At the LDA level, trigonal SnPt2S4Se2 (P3m1) (remark: doubtful: it includes the strain energy of another functional's geometry) shows an energy of formation of -0.4 eV per atom.
At the rVV10 level, Cu2Bi (P63/mmc) (remark: doubtful: it includes the strain energy of another functional's geometry) shows an energy of formation of 0.4 eV per atom.